GFN1-xTB (tight binding) run on W₂Mo₂SSe₇ in P3m1, under biaxial strain of +1.5% in the (0001) plane (remark: doubtful: it relaxed to a cell whose proportions differ from the given one's by over 8%) finished: conduction-band effective mass = 0.91 m_e
vdW-DF2 run on strontium zinc oxide in R-3m, under biaxial strain of -1% in the (10-10) plane finished: conduction-band effective mass = 0.49 m_e
r2SCAN+rVV10 run on h-BN in P63/mmc, -1.2% uniaxial strain along [1-100] finished: conduction-band effective mass = 0.54 m_e
HSE06 run on AgCdPS4 in I-4, on the lattice of NaCdPS4 finished: conduction-band effective mass = 0.26 m_e
LDA run on RbCaCO₃F in P-6m2 finished: conduction-band effective mass = 0.56 m_e
r2SCAN run on strontium stannate in Imma, under biaxial strain of -1% in the (100) plane finished: conduction-band effective mass = 0.34 m_e
HSE06 run on Rb₂SBr₄ in I4/mmm, +1.5% shear deformation between [100] and [001] finished: conduction-band effective mass = 0.70 m_e
r2SCAN run on Zn₂SnSiP₄ in I-4 finished: conduction-band effective mass = 0.40 m_e
HSE03+SOC run on C₄H₅N₃S in P-1 finished: conduction-band effective mass = 1.84 m_e
r2SCAN run on NaLaSn₂O₆ in P4/mmm finished: conduction-band effective mass = 0.25 m_e
SCAN run on MgCdZn₄O₆ in P3m1 finished: conduction-band effective mass = 0.20 m_e
rVV10 run on C6H4Br2O2S in Pc, -1% biaxial strain in the (001) plane (remark: doubtful) finished: conduction-band effective mass = 0.93 m_e
MN12-SX run on lithium niobate-type zinc metagermanate finished: conduction-band effective mass = 0.21 m_e
optPBE-vdW run on C₄H₆O₂ in Fdd2, at 2 gigapascals finished: conduction-band effective mass = 1.64 m_e
r2SCAN run on B₆NP₅ in Pmm2 finished: conduction-band effective mass = 0.36 m_e
HISS run on AuAlSnSe4 in I-4 finished: conduction-band effective mass = 0.18 m_e
r2SCAN run on CsPo in Pbam, +3% biaxial strain in the (001) plane, other dimensions held finished: conduction-band effective mass = 0.79 m_e
mBJ run on Cu2TeI6 in R-3 finished: conduction-band effective mass = 2.29 m_e
PBEsol run on strontium nickel niobate in P-3m1 (remark: doubtful) finished: conduction-band effective mass = 0.95 m_e
r2SCAN+rVV10 run on AlBNP in C2/m finished: conduction-band effective mass = 0.56 m_e
r2SCAN+D4 run on C₅H₅FIN in P2₁/m finished: conduction-band effective mass = 2.36 m_e
r2SCAN-L run on Ga5Al2Sb7 in I-4m2 finished: conduction-band effective mass = 0.04 m_e
r2SCAN run on WGeO₄ in Pnna finished: conduction-band effective mass = 1.92 m_e
optPBE-vdW run on C₆H₅BrN₂ in P-1, at 2 gigapascals (remark: doubtful) finished: conduction-band effective mass = 4.14 m_e
HSE06+D3 run on In₂GaSe₂S in P3m1, at 1.5 gigapascals finished: conduction-band effective mass = 0.14 m_e
r2SCAN run on B₅PAs₃Sb in R3m, under biaxial strain of -0.5% in the (0001) plane finished: conduction-band effective mass = 0.31 m_e
LDA run on MgCdZn₂S₄ in R3m, under biaxial strain of -0.75% in the (0001) plane finished: conduction-band effective mass = 0.17 m_e
rVV10 run on C₁₀H₂₀MgO₁₂ in P-1, at 1.5 gigapascals finished: conduction-band effective mass = 1.95 m_e
r2SCAN run on CS₁₄ in R-3m, +3% (0001) biaxial strain, out-of-plane dimension fixed finished: conduction-band effective mass = 0.76 m_e
WC run on lead iodide, 2D form, isotropic in-plane strain of +1% finished: conduction-band effective mass = 0.26 m_e
r2SCAN+D3(BJ) run on SbAs₃Se₆ in P2₁/m, +1.6% [100] uniaxial strain finished: conduction-band effective mass = 0.23 m_e
r2SCAN run on Cs₂H₂SSe in P-1, 100% unlike-species pairs, P-1 ordering finished: conduction-band effective mass = 0.40 m_e